First-principles data

At the HSE level, Sc2InGaO6 (space group R3) (remark: doubtful: it includes the strain energy of another functional's geometry) shows an energy of mixing from ScInO3 and ScGaO3 in the R32 structure of -1.096 meV/atom.